DFT results

a (001)-oriented tetragonal YIr2Si2 surface (P4/nmm) (Y-terminated, with Ir beneath) was studied in r²SCAN, where its work function φ equals 2.45 eV.
a (211)-oriented cubic Nb6InSb surface (Pm-3) (terminated by 2 Nb, with Nb2InSb beneath) was studied in r²SCAN, where its work function φ equals 3.94 eV.
The (100) surface of SmCu4Ag (F-43m) (ending in Ag over 2 Cu) was studied in r²SCAN, where its work function φ equals 4.25 eV.
The (20-1) surface of YMn8Fe4 (Cm) (ending in 2 Mn over Mn) was studied in r²SCAN, where its work function φ equals 3.86 eV.
Within r²SCAN, a (10-12)-oriented hexagonal SrHgPb surface (P63mc) (terminated by a half layer of Hg, with Pb beneath) is found to have a work function φ of 3.63 eV.
a (11-21)-oriented hexagonal CrRhAs surface (P-62m) (terminated by 2 As, with 2 Cr beneath) was studied in r²SCAN, where its work function φ equals 4.57 eV.
a (01-12)-oriented rhombohedral Bi8Se3 surface (R-3m) (Se-terminated, with Bi beneath) was studied in r2SCAN+rVV10, where its work function φ equals 4.21 eV.
Within r²SCAN, a (0001)-oriented rhombohedral SrCa3Al8 surface (R3m) (terminated by a half layer of Al, with Sr beneath) is found to have a work function φ of 2.39 eV.
a (001)-oriented tetragonal tricopper silicide surface (I4/mmm) (terminated by 2 Cu, with CuSi beneath) was studied in r²SCAN, where its work function φ equals 4.62 eV.
Within r²SCAN, a (100)-oriented orthorhombic Nb3CrB7 surface (Cmcm) (Nb3CrB7-terminated, with Nb3CrB7 beneath) is found to have a work function φ of 4.85 eV.
Within r²SCAN, a (011)-oriented orthorhombic LaZn2GaAl surface (Imm2) (La-terminated, with Al beneath) is found to have a work function φ of 2.29 eV.
Within r²SCAN, a (0001)-oriented hexagonal Li4Ba surface (P63/mmc) (Li-terminated, with 3 Li beneath) is found to have a work function φ of 2.97 eV.